Simulation summary

Task: estimate the PBEsol result for the band of the rock of GeH3 bonded to Ge (2 modes per cell) at the reacting site before the step GeH3* → GeH* + H2(g) (at the two atoms of one dimer (Ge-GeH3 and Ge-H)) on otherwise H-covered Ge(001)-2×1 (2.6 nm² cell).
Answer: intensity-weighted band centre (harmonic) 432 cm⁻¹

Q: What does PW6B95-D3(BJ)//ωB97X-D3(BJ) give for the gas-phase reaction SnCl₄ + N₂H₄ → Sn(NH₂NH)Cl₃ + HCl?
A: The ΔH_rxn at 298 K is 67.7 kJ mol⁻¹.

Q: What does r2SCAN+rVV10 on rescaled rev-vdW-DF2 geometries give for substitutional C on one Si site 4.5 Å below the Si-terminated CoSi₂(111) surface (remark: the same calculation in rev-vdW-DF2 missed its lab check on pure metals; the thin clean slab is slightly more stable with its upper planes slid; a whole plane shifted sideways, so it may depend on the slab's size; in this small cell a structure with slid planes lies lower)?
A: The substitutional defect formation energy (μ_C from gaseous CH₄ minus 2 H₂, μ_Si from bulk solid Si) is 4.39 eV.

Task: estimate the HSE06 on r2SCAN geometries result for an O vacancy holding one H (charge 0; with one electron trapped on metals) in amorphous InGaZnO₄ cooled from the melt at 3 K/ps (remark: not checked against measurements; a learned potential made the glass; such forms are almost never the stable ones; most sites may ionize in a larger cell).
Answer: average overall EPR linewidth (standard deviation) from In, Ga and H hyperfine interactions for 6 sites 269.8 mT, total In, Ga and H hyperfine broadening of the ESR signal (1σ), lowest of 6 sites 68.1 mT, largest overall EPR linewidth (standard deviation) from In, Ga and H hyperfine interactions across 6 sites 765.1 mT and site-to-site scatter (1σ, 6 sites) in the standard deviation of the entire EPR pattern arising from In, Ga and H hyperfine interactions 250.0 mT